Simulation summary

orthorhombic In4 S7 Sr1 (Pmmn, orthorhombic)
functional: r2SCAN+rVV10
volume per atom: 25 Å³ per atom

Sr4Fe3ReO12 (Im-3m)
functional: r2SCAN+U
volume per atom: 12 Å³ per atom